formula  space group  method  result
La2PtCu  Amm2  r2SCAN meta-GGA  ħω_p (intraband, unscreened) 4.31 eV; minimum unscreened ħω_p over polarizations 3.78 eV; position of the lowest plasmon resonance 11.44 eV; negative of the ratio of the real to the imaginary part of the permittivity at 633 nm 0.22; opaque-surface solar absorptance α_sol 42 %; visible light transmission (VLT) through a 10 nm film 38 %
La6InBi  P4/mmm, No. 123  r2SCAN meta-GGA  absorption cross section per unit volume of a small sphere in water from 400 to 700 nm 20 μm²/μm³; absorption cross section per unit volume of a small sphere in water from 700 to 1350 nm 3.9 μm²/μm³